Simulation summary

We ran HISS on CoPtCu₆ (#187) (in the CoPtNi₆ lattice) and found that its density of states within about 0.2 eV of the Fermi level is 0.201 states/eV per atom, its spin polarisation near the Fermi level is -3.78 % and its largest spin moment on one atom is 2.009 μB.

When Ti₃Cr₅ (#229) (in the V₃Cr₅ lattice) is calculated with MN15-L (remark: doubtful), the density of states within about 0.2 eV of the Fermi level is 0.807 states/eV per atom, the spin polarisation near the Fermi level is -77.07 % and the largest spin moment on one atom is 2.723 μB.

We ran hybrid DFT (HSE06) on In₃AuAl₃Ge₂ (#189) (remark: doubtful) and found that its density of states within about 0.2 eV of the Fermi level is 0.315 states/eV per atom.

When TeO₂Br₂ (#123) is calculated with PBEsol+D3, the density of states within about 0.2 eV of the Fermi level is 0.613 states/eV per atom.

When Hf3Zr3NiSb2 (P-62m) is calculated with HSE03+SOC, the density of states within about 0.2 eV of the Fermi level is 0.526 states/eV per atom.

When RhPtCuAl₃ (#25) is calculated with optB88-vdW, the density of states within about 0.2 eV of the Fermi level is 0.504 states/eV per atom.

We ran mBEEF on PdCuSn₄ (#123) and found that its density of states within about 0.2 eV of the Fermi level is 0.319 states/eV per atom.

We ran MS2 on K₂TaBr₆ (#225) and found that its density of states within about 0.2 eV of the Fermi level is 0.996 states/eV per atom.

When K2AlF6 (P-3m1) (at 20 GPa) is calculated with LAK, the density of states within about 0.2 eV of the Fermi level is 1.167 states/eV per atom.

We ran OFR2 on Ta₂Ni₃ (#129) (+0.5% (001) biaxial strain) and found that its density of states within about 0.2 eV of the Fermi level is 0.479 states/eV per atom.

We ran HISS on GaAl₂C (#166) and found that its density of states within about 0.2 eV of the Fermi level is 0.096 states/eV per atom.

We ran DFT-PBEsol on Mo₃SiC (#63) and found that its density of states within about 0.2 eV of the Fermi level is 0.685 states/eV per atom.

We ran rMS-RPBEl on Cu₈Ru (#139) and found that its density of states within about 0.2 eV of the Fermi level is 0.682 states/eV per atom.

When CuAu₅In₂ (#25) (-1% (010) biaxial strain) is calculated with DFT (r2SCAN) (remark: doubtful: the k-mesh, or the interpolation on it, may be too coarse), the density of states within about 0.2 eV of the Fermi level is 0.315 states/eV per atom.

We ran hybrid DFT (HSE06) on Ta5Mn4Ir (P4/mmm) (-1.2% uniaxial strain along [110]) and found that its density of states within about 0.2 eV of the Fermi level is 0.341 states/eV per atom.

We ran TM on MnP-type iridium monosilicide ((001) in-plane biaxial strain of +1.5%, no out-of-plane cell relaxation) and found that its density of states within about 0.2 eV of the Fermi level is 0.424 states/eV per atom, its energy relative to the unstrained cell is 10.10 meV/atom and its mean in-plane stress, positive in tension is 7.614 GPa.

We ran DFT-PBEsol on WSi₃C₄ (#160) and found that its density of states within about 0.2 eV of the Fermi level is 0.224 states/eV per atom.

We ran r2SCAN+D3(BJ)+SOC on AuPd₂CuSn₂ (#156) (under uniaxial strain of +1% in the [11̄00] direction) and found that its density of states within about 0.2 eV of the Fermi level is 0.281 states/eV per atom, its energy relative to the unstrained cell is -0.566 meV/atom and its uniaxial stress, positive in tension is -1.092 GPa.

When Fe₂NiAlC (#123) is calculated with MS-PBEl, the density of states within about 0.2 eV of the Fermi level is 0.424 states/eV per atom, the spin polarisation near the Fermi level is -10.13 % and the largest spin moment on one atom is 1.076 μB.

We ran r2SCAN+SOC on ZrTiCo2 (Fm-3m) (-2.4% biaxial strain in the (111) plane) and found that its density of states within about 0.2 eV of the Fermi level is 0.591 states/eV per atom, its largest spin moment on one atom is 1.393 μB and its largest orbital moment on one atom, in size is 0.043 μB.

We ran DFT (r2SCAN) on Ti2CuAl2 (R3m) and found that its density of states within about 0.2 eV of the Fermi level is 0.665 states/eV per atom.

We ran PBEsol+SOC on CsRbIrCl₄Br₂ (#119) (+3.6% (001) biaxial strain) (remark: doubtful: the average over energy may be far from the value at the Fermi level itself, and can even change the other way) and found that its density of states within about 0.2 eV of the Fermi level is 0.452 states/eV per atom.

We ran LAK on NiCuAl₂ (#123) ((001) in-plane biaxial strain of +2%, no out-of-plane cell relaxation) and found that its density of states within about 0.2 eV of the Fermi level is 0.239 states/eV per atom and its mean Fermi velocity is 9.096 10⁵ m/s.

When Hf6GeSi (Pm-3) is calculated with DFT (LDA), the density of states within about 0.2 eV of the Fermi level is 1.119 states/eV per atom.